| Compound | Space group | Theory | Main peak of electron energy loss by TDDFT [eV] |
|---|---|---|---|
| RuSr3O6 | No. 14 | time-dependent r2SCAN | 32.5 |
| MgPt5P | P4/mmm | time-dependent r2SCAN | 27.6 |